We ran r2SCAN on a (101)-oriented film of Th2Al (about 9 Å thick, with Au for the outermost Al) (remark: doubtful) and found that its near-Fermi-level density of states (DOS, window half-width ≈ 0.2 eV) is 1.176 states/eV per atom.
We ran PBE on the (110) surface of alpha-WB in I41/amd (4.4 Å film) and found that its near-Fermi-level density of states (DOS, window half-width ≈ 0.2 eV) is 0.403 states/eV per atom.